DFT results

When the band of the bend of CH bonded to two C and Co (mixed with the C-C stretch of CH bonded to two C and Co; the 4th highest in wavenumber of 6 such; 2 modes per cell) at the reacting site after the step CoCp(CO)2 → Co(C5H5)(CO)* + CO* on Ir(111) with no preadsorbed species (1.0 nm² cell) is calculated with r²SCAN+rVV10 (remark: the product may have lower forms), the weight of the assigned motion in the band is 56 %.